DFT results

At the DFT (r2SCAN) level, AgSnF6 (space group P-1) shows an electron density-of-states effective mass of 17 m0, a 300 K effective density of conduction-band states NC of 1.8e+21 cm⁻³, a separation between the lowest conduction band and the next one of the same spin of 3.10 eV, a valence-band hole effective mass of 8.3 m0, a hole DOS effective mass of 8.9 m0 and a Nv at 300 K of 6.7e+20 cm⁻³.